Simulation summary

- Pt(111)/MoN(101̄1) (δ-MoN type): r²SCAN+rVV10 (remark: this method failed its lab check) contact angle 50 °
- Cr(110)/CoSi₂(110) (fluorite type): r²SCAN+rVV10 (remark: this method failed its lab check) contact angle 63 °